We ran r2SCAN-D4//rev-vdW-DF2 on the sublimation 1/2 Ga2(NEt2)2(tBu)2H2(s) → GaC8H20N(g) (molecular crystal, space group P21/c, Z = 2 in the primitive cell) (remark: the same calculation in rev-vdW-DF2 missed its lab check on differences between like compounds) and found that its sublimation energy at 0 K without ZPE is 151.8 kJ/mol and its Δ_subH at 298 K (approximated by static Δ_subE − 2RT) is 146.9 kJ/mol.
We ran r2SCAN+rVV10//rev-vdW-DF2 on the sublimation Cu2(C10H21N2)2(s) → Cu2(C10H21N2)2(g) (C10H21N2 has SMILES CCC(C)N=C(C)[N-]C(C)CC) (molecular solid with C2/c symmetry, 2-formula-unit primitive cell, idealized ordered version of a disordered crystal) (remark: the same calculation in rev-vdW-DF2 missed its lab check on differences between like compounds; the crystal's structure is less sure, from a coarse mesh) and found that its sublimation energy at 0 K without ZPE is 142.8 kJ/mol and its latent heat of sublimation at 298 K is 142.2 kJ/mol.
We ran rev-vdW-DF2 on solid Ti(C5H5)Cl3 (molecular crystal, space group P21/m, 2 formula units per primitive cell) (remark: this method missed its lab check on differences between like compounds; this functional's sublimation energies depend on the pseudopotentials) and found that its sublimation energy at 0 K without ZPE is 89.2 kJ/mol, its latent heat of sublimation at 298 K is 83.6 kJ/mol, its negative of the intermolecular contribution to the lattice energy (−U_inter) is 90.3 kJ/mol and its ΔE_relax (isolated molecule, crystal geometry → optimized geometry) is -1.1 kJ/mol.
When the sublimation of 2 mol of solid ZnCl2 to 1 mol of gaseous Zn2Cl4 (framework structure, space group I-42d, 2 formula units per primitive cell) is calculated with PBE0-D4//rev-vdW-DF2 (remark: the same calculation in rev-vdW-DF2 missed its lab check on differences between like compounds), the sublimation energy at 0 K without ZPE is 207.5 kJ/mol and the latent heat of sublimation at 298 K is 202.6 kJ/mol.
When the sublimation 2 Sn(Me)3(OH)(s) → Sn2C6H20O2(g) (chain structure, space group P21, an ordered model of a disordered crystal) is calculated with r2SCAN-D4//rev-vdW-DF2 (remark: the same calculation in rev-vdW-DF2 missed its lab check on differences between like compounds), the sublimation energy at 0 K without ZPE is 163.5 kJ/mol and the latent heat of sublimation at 298 K is 155.5 kJ/mol.
When solid Ru(C5F5)(C5H5) (C5F5 has SMILES Fc1c(F)c(F)[c-](F)c1F) (hypothetical molecular crystal built by substitution into the Fe analogue's structure, P21/m, 2 f.u. per primitive cell) is calculated with r2SCAN-D4//rev-vdW-DF2 (remark: the same calculation in rev-vdW-DF2 missed its lab check on differences between like compounds), the sublimation energy at 0 K without ZPE is 78.7 kJ/mol, the latent heat of sublimation at 298 K is 73.1 kJ/mol and the D4 vdW part of the vibrationless sublimation energy is 45.2 kJ/mol.
We ran PBE0-D4//rev-vdW-DF2 on the sublimation Al2(C5H9O2)2(C4H9)4(s) → Al2(C5H9O2)2(C4H9)4(g) (C5H9O2 has SMILES [O-]CC1CCCO1, C4H9 has SMILES [CH2-]C(C)C) (molecular crystal, space group P-1, 1 formula unit per primitive cell) (remark: the same calculation in rev-vdW-DF2 missed its lab check on differences between like compounds) and found that its sublimation energy at 0 K without ZPE is 148.4 kJ/mol, its Δ_subH at 298 K (approximated by static Δ_subE − 2RT) is 143.4 kJ/mol and its D4 vdW part of the vibrationless sublimation energy is 163.0 kJ/mol.
We ran PBE0-D4//rev-vdW-DF2 on solid C2H8ClNOSi (SMILES C[N+]1(C)O[SiH2-]1Cl) (molecular crystal, space group P-1, Z = 2 in the primitive cell) (remark: the same calculation in rev-vdW-DF2 missed its lab check on differences between like compounds; the molecule's bonding changes as it leaves the crystal) and found that its sublimation energy at 0 K without ZPE is 62.4 kJ/mol, its latent heat of sublimation at 298 K is 56.8 kJ/mol and its D4 vdW part of the vibrationless sublimation energy is 56.1 kJ/mol.
We ran r2SCAN+rVV10//rev-vdW-DF2 on the Ni(C5H5)2 crystal (molecular solid with P21/c symmetry, 2-formula-unit primitive cell, idealized ordered version of a disordered crystal) (remark: the same calculation in rev-vdW-DF2 missed its lab check on differences between like compounds) and found that its sublimation energy at 0 K without ZPE is 87.4 kJ/mol and its latent heat of sublimation at 298 K is 81.3 kJ/mol.
When the Mn(CO)5Cl crystal (4 formula units per primitive unit cell of the Pnma molecular crystal) is calculated with r2SCAN-D4//rev-vdW-DF2 (remark: the same calculation in rev-vdW-DF2 missed its lab check on differences between like compounds), the sublimation energy at 0 K without ZPE is 86.4 kJ/mol, the latent heat of sublimation at 298 K is 81.5 kJ/mol and the D4 vdW part of the vibrationless sublimation energy is 42.6 kJ/mol.
When solid Mo(C11H19N2)2(NtBu)2 (C11H19N2 has SMILES CC(C)(C)c1cc(C(C)(C)C)[n-]n1) (molecular crystal, space group P21/c, Z = 4 in the primitive cell) is calculated with PBE0-D4//rev-vdW-DF2 (remark: the same calculation in rev-vdW-DF2 missed its lab check on differences between like compounds), the sublimation energy at 0 K without ZPE is 124.8 kJ/mol, the Δ_subH at 298 K (approximated by static Δ_subE − 2RT) is 119.8 kJ/mol and the D4 vdW part of the vibrationless sublimation energy is 154.6 kJ/mol.
When the sublimation 1/2 Zn2(C10H14NO)2(Et)2(s) → ZnC12H19NO(g) (C10H14NO has SMILES Cc1cccc(CC(C)(C)[O-])n1) (molecular crystal, space group P1, 1 formula unit per primitive cell) is calculated with r2SCAN+rVV10//rev-vdW-DF2 (remark: the same calculation in rev-vdW-DF2 missed its lab check on differences between like compounds), the sublimation energy at 0 K without ZPE is 173.9 kJ/mol and the Δ_subH at 298 K (approximated by static Δ_subE − 2RT) is 168.9 kJ/mol.
We ran r2SCAN+rVV10//rev-vdW-DF2 on solid Ba(C13H25N2)2 (C13H25N2 has SMILES CC(=CC(C)=NC(C)(C)C)[N-]C(C)(C)C) (molecular crystal, space group P21/c, Z = 4 in the primitive cell) (remark: the same calculation in rev-vdW-DF2 missed its lab check on differences between like compounds) and found that its sublimation energy at 0 K without ZPE is 158.9 kJ/mol and its Δ_subH at 298 K (approximated by static Δ_subE − 2RT) is 153.9 kJ/mol.
When solid C3H9B3Cl3N3 (SMILES CN1B(Cl)N(C)B(Cl)N(C)B1Cl) (molecular crystal, space group P-1, Z = 4 in the primitive cell) is calculated with PBE0-D4//rev-vdW-DF2 (remark: the same calculation in rev-vdW-DF2 missed its lab check on differences between like compounds), the sublimation energy at 0 K without ZPE is 88.3 kJ/mol, the latent heat of sublimation at 298 K is 83.9 kJ/mol and the D4 vdW part of the vibrationless sublimation energy is 101.3 kJ/mol.
When solid Mg(C5H5)2 (molecular crystal, space group P21/c, 2 formula units per primitive cell, hypothetical packing copied from the Fe analogue) is calculated with r2SCAN+rVV10//rev-vdW-DF2 (remark: the same calculation in rev-vdW-DF2 missed its lab check on differences between like compounds), the sublimation energy at 0 K without ZPE is 85.9 kJ/mol and the latent heat of sublimation at 298 K is 79.6 kJ/mol.
We ran PBE0-D4//rev-vdW-DF2 on solid Mo(C4H7)(C5H5)(CO)2 (C4H7 has SMILES C=C([CH2-])C) (molecular crystal, space group P21/c, 4 formula units per primitive cell, hypothetical packing copied from the Cr analogue) (remark: the same calculation in rev-vdW-DF2 missed its lab check on differences between like compounds) and found that its sublimation energy at 0 K without ZPE is 91.8 kJ/mol, its Δ_subH at 298 K (approximated by static Δ_subE − 2RT) is 86.8 kJ/mol and its D4 vdW part of the vibrationless sublimation energy is 86.3 kJ/mol.
We ran r2SCAN-D4//rev-vdW-DF2 on solid C6H16F4N2Si (SMILES C[N+]1(C)CC[N+](C)(C)[Si-2]1(F)(F)(F)F) (molecular lattice, space group P21, primitive-cell Z = 2) (remark: the same calculation in rev-vdW-DF2 missed its lab check on differences between like compounds) and found that its sublimation energy at 0 K without ZPE is 123.5 kJ/mol, its latent heat of sublimation at 298 K is 116.8 kJ/mol and its D4 vdW part of the vibrationless sublimation energy is 46.9 kJ/mol.
We ran rev-vdW-DF2 on the sublimation Cu2(C15H28N3)2(s) → Cu2(C15H28N3)2(g) (C15H28N3 has SMILES CN(C)C(=NC1CCCCC1)[N-]C1CCCCC1) (molecular crystal, space group P-1, 2 formula units per primitive cell) (remark: this method missed its lab check on differences between like compounds; this functional's sublimation energies depend on the pseudopotentials) and found that its sublimation energy at 0 K without ZPE is 193.6 kJ/mol, its Δ_subH at 298 K (approximated by static Δ_subE − 2RT) is 188.7 kJ/mol, its negative of the intermolecular contribution to the lattice energy (−U_inter) is 203.5 kJ/mol and its ΔE_relax (isolated molecule, crystal geometry → optimized geometry) is -9.9 kJ/mol.
We ran r2SCAN-D4//rev-vdW-DF2 on solid Y(C11H20NO2)3 (C11H20NO2 has SMILES COCCN=C(C)C=C([O-])C(C)(C)C) (molecular crystal, space group P-1, 2 formula units per primitive cell, hypothetical packing copied from the Er analogue) (remark: the same calculation in rev-vdW-DF2 missed its lab check on differences between like compounds) and found that its sublimation energy at 0 K without ZPE is 160.0 kJ/mol, its Δ_subH at 298 K (approximated by static Δ_subE − 2RT) is 155.0 kJ/mol and its D4 vdW part of the vibrationless sublimation energy is 119.6 kJ/mol.
When solid Sn(C7H11N2)2 (C7H11N2 has SMILES CN(C)Cc1ccc[n-]1) (molecular crystal, space group P21/c, Z = 4 in the primitive cell) is calculated with r2SCAN-D4//rev-vdW-DF2 (remark: the same calculation in rev-vdW-DF2 missed its lab check on differences between like compounds), the sublimation energy at 0 K without ZPE is 121.6 kJ/mol, the Δ_subH at 298 K (approximated by static Δ_subE − 2RT) is 116.6 kJ/mol and the D4 vdW part of the vibrationless sublimation energy is 71.9 kJ/mol.
When solid Ta(C19H33N3)(NMe2)3 (C19H33N3 has SMILES C1CCC(N=C([N-]C2CCCCC2)[N-]C2CCCCC2)CC1) (molecular crystal, space group P-1, Z = 2 in the primitive cell) is calculated with r2SCAN-D4//rev-vdW-DF2 (remark: the same calculation in rev-vdW-DF2 missed its lab check on differences between like compounds), the sublimation energy at 0 K without ZPE is 143.0 kJ/mol, the Δ_subH at 298 K (approximated by static Δ_subE − 2RT) is 138.1 kJ/mol and the D4 vdW part of the vibrationless sublimation energy is 104.8 kJ/mol.
We ran PBE0-D4//rev-vdW-DF2 on solid Al(iPr-guan)2H (molecular crystal, space group P21/c, Z = 4 in the primitive cell) (remark: the same calculation in rev-vdW-DF2 missed its lab check on differences between like compounds) and found that its sublimation energy at 0 K without ZPE is 110.0 kJ/mol, its Δ_subH at 298 K (approximated by static Δ_subE − 2RT) is 105.1 kJ/mol and its D4 vdW part of the vibrationless sublimation energy is 129.6 kJ/mol.
We ran rev-vdW-DF2 on solid Sn(StBu)4 (molecular crystal, space group P-421c, Z = 2 in the primitive cell) (remark: this method missed its lab check on differences between like compounds; this functional's sublimation energies depend on the pseudopotentials) and found that its sublimation energy at 0 K without ZPE is 143.0 kJ/mol, its latent heat of sublimation at 298 K is 139.5 kJ/mol, its negative of the intermolecular contribution to the lattice energy (−U_inter) is 147.5 kJ/mol and its ΔE_relax (isolated molecule, crystal geometry → optimized geometry) is -4.5 kJ/mol.
We ran r2SCAN-D4//rev-vdW-DF2 on the sublimation Ta2(NEt2)4Cl6(s) → Ta2(NEt2)4Cl6(g) (molecular crystal, space group P-1, 2 formula units per primitive cell) (remark: the same calculation in rev-vdW-DF2 missed its lab check on differences between like compounds) and found that its sublimation energy at 0 K without ZPE is 154.5 kJ/mol, its Δ_subH at 298 K (approximated by static Δ_subE − 2RT) is 149.6 kJ/mol and its D4 vdW part of the vibrationless sublimation energy is 98.7 kJ/mol.